{"compound": "NaCdCl3", "space_group": "No. 62", "method": "r2SCAN+rVV10", "crystal density [g/cm^3]": 3.29, "formation energy with respect to competing phases [meV/atom]": 66, "E_coh [eV/atom]": 2.93}
{"compound": "TaMo2O6", "space_group": "No. 136", "method": "r2SCAN+rVV10", "crystal density [g/cm^3]": 7.55, "formation energy with respect to competing phases [meV/atom]": 58, "E_coh [eV/atom]": 6.58, "density of states at the Fermi level [per eV per atom]": 0.05}
{"compound": "Pd8GaGe2", "space_group": "No. 12", "method": "DFT (r2SCAN)", "crystal density [g/cm^3]": 10.69, "formation energy with respect to competing phases [meV/atom]": 29, "E_coh [eV/atom]": 4.41, "density of states at the Fermi level [per eV per atom]": 0.40}
{"compound": "Cd5OS4", "space_group": "I-4m2", "method": "DFT (r2SCAN)", "crystal density [g/cm^3]": 5.07, "formation energy with respect to competing phases [meV/atom]": 48, "E_coh [eV/atom]": 2.85}